Simulation summary

compound	space group	method	remark	E<sub>form</sub> [eV atom⁻¹]
YSbSe3	Cc	PBEsol	-	-0.97
Au<sub>2</sub>LaSnZn	P4/nmm	MACE-MPA-0 (machine-learned potential)	doubtful: it relaxed to a cell whose proportions differ from the given one's by over 8%	-0.60
Ni2CuAuSe8	C2/m	r2SCAN+rVV10	-	-0.19
CuLaSe<sub>3</sub>	R-3c	LAK	doubtful: it includes the strain energy of another functional's geometry	-1.07